DFT results

Task: estimate the r2SCAN+rVV10 result for NaTaO3 crystallized in a perovskite lattice ((001) film at -3% biaxial strain, space group Pna21, pseudocubic axes a ≤ b) (remark: not checked against measurements).
Answer: mean polar off-centring of tantalum along the a axis 0.000 Å, mean Ta polar displacement along the b axis 0.000 Å and site-averaged Ta polar displacement δc 0.068 Å

Q: What does LDA give for KTaO3 crystallized in a perovskite lattice ((001) epilayer with -2% biaxial strain, sp. gr. P4mm, pseudocubic a ≤ b) (remark: not checked against measurements)?
A: The mean polar off-centring of tantalum along the a axis is 0.000 Å, the mean Ta polar displacement along the b axis is 0.000 Å and the site-averaged Ta polar displacement δc is 0.116 Å.